Calculated properties

The Zn_Au defect in orthorhombic AuFr4Br3 (Cmmm, no. 65) (1 out of 4) was studied in r²SCAN, where its substitution energy equals 1.83 eV.
Within HSE, the P_S defect in rhombohedral ordered InTe0.4Se0.4S0.2 (R3m, no. 160) (1 out of 4) is found to have a substitution energy of 0.62 eV.
Within GGA-PBEsol, the Al_Fe defect in L12 Pd3Fe (1 out of 8) is found to have a substitution energy of -2.23 eV.
Within HSE, the Se_O defect (site 3 of 3) in brownmillerite Al2Ca2O5 (1 out of 20) is found to have a substitution energy of 4.55 eV.
Within r²SCAN, the Si_Ga defect in tetragonal GaAu4La2Ge3 (P-4m2, no. 115) (1 out of 4) is found to have a substitution energy of 0.48 eV.
Within r²SCAN, the I_Se defect in tetragonal SnCu2MgSe4 (P-42m, no. 111) (1 out of 16) is found to have a substitution energy of 0.73 eV.
Co substituting for B (site 4 of 4) in B3Si (Imma) (1 in 48) was studied in PET-OMat-S (machine-learned potential), where its substitution energy equals 2.06 eV.
Within r2SCAN+rVV10, Au substituting for Ir in V6IrNi (Pm-3) (1 in 4) is found to have a substitution energy of 2.00 eV.
The Al_Fe defect in cubic perovskite FeBaO3 (1 out of 7) was studied in HSE (remark: doubtful: it includes the strain energy of another functional's geometry), where its substitution energy equals -2.96 eV.
The Bi_Se defect (next to 1 Ba, 3 Sn and 2 Sr) in monoclinic ordered Ba0.5Sr0.5SnSe2 (P2/m, no. 10) (1 out of 16) was studied in GGA-PBEsol, where its substitution energy equals 2.36 eV.
The P_O defect (site 2 of 3) in orthorhombic Sc2Ba2O5 (Pbam, no. 55) (1 out of 20) was studied in r2SCAN+D3(BJ)-ATM, where its substitution energy equals 6.61 eV.
The Ga_Si defect (8-fold site) in hexagonal Pd6BaSi4 (P-6m2, no. 187) (1 out of 12) was studied in GGA-PBEsol, where its substitution energy equals -0.04 eV.
The Si_S defect in rhombohedral GaS (R-3m, no. 166) (1 out of 14) was studied in HSE (remark: doubtful: it includes the strain energy of another functional's geometry), where its substitution energy equals 3.50 eV.
The Lu_Nb defect (7-fold site) in tetragonal Nb5Te4 (I4/m, no. 87) (1 out of 15) was studied in GGA-PBEsol, where its substitution energy equals -1.04 eV.
Within r²SCAN, Br substituting for Cl in MgInCl3 (Pm-3m) (1 in 24) (remark: doubtful: the cell's symmetry or starting geometry may have kept it from a lower structure) is found to have a substitution energy of 0.54 eV.
Within LAK, As substituting for Ge (next to 6 Os and 3 Sc) in ScOsGe (P-62m) (1 in 9) (remark: doubtful: it includes the strain energy of another functional's geometry) is found to have a substitution energy of 0.23 eV.